First-principles data

oxidative reaction of CH3C(O)OOH with the Si–Si linkage of the silicon model cluster SiH2(OH)–SiH(SiH3)2 in aqueous medium, 3 further explicit waters, etchant at 1 mol/L, multistep oxidation
functional: ωB97M-V/C-PCM//B3LYP-D4
remark: this method missed its lab check; in ωB97M-V/SMD it lies below a neighboring minimum, so is no barrier from that side
G_rel of the Si–O bond-forming, H-transfer transition state TS1 (25 °C, zero at separated reactants): 77.4 kJ/mol
relative free energy of the second transition structure (H transfer) at 25 °C, with the sum of the isolated reactants set to zero: 75.7 kJ/mol

gas-phase dissociation RuMeF⁺ → RuMe⁺ + F
functional: ωB97M-V//ωB97X-D3(BJ)
remark: not checked against measurements; a ground state's spin is unsure
ΔE of dissociation at 0 K: 3.64 eV

dissociation of adsorbed C2H5 into CH3CH* and H* on Si-terminated t-MoSi2(112) (tetragonal)
functional: harmonic transition-state theory on RPBE//rev-vdW-DF2
remark: the barrier may be too low, as DFT didn't follow the whole path
200 °C forward rate constant, log10(k/s⁻¹): -4.6
300 °C forward rate constant, log10(k/s⁻¹): -1.6
400 °C forward rate constant, log10(k/s⁻¹): 0.5
log10 of the backward rate constant in site⁻¹ s⁻¹ at 300 °C and unit coverages: 3.4

clean ruthenium (0001) surface, inhibitor layer of phenol (bound by phenol → C6H5O* + ½ H2), 1.57 nm² cell
functional: RPBE//r2SCAN+rVV10
remark: r2SCAN+rVV10 missed its lab check on layers' densities and losses
stepwise reaction energy per added molecule for a coverage increase from 0 to 0.6 molecules/nm²: -0.82 eV
stepwise reaction energy per added molecule for a coverage increase from 0.6 to 1.3 molecules/nm²: -0.71 eV
stepwise reaction energy per added molecule for a coverage increase from 1.3 to 1.9 molecules/nm²: -0.55 eV
stepwise reaction energy per added molecule for a coverage increase from 1.9 to 2.5 molecules/nm²: 0.72 eV
stepwise reaction energy per added molecule for a coverage increase from 2.5 to 3.2 molecules/nm²: 0.83 eV